DFT results

Compound & Symmetry & Method & Bulk modulus B [GPa] \\
\hline
tetragonal Ti$_4$CuZn & P4/mmm & PBEsol & 129 \\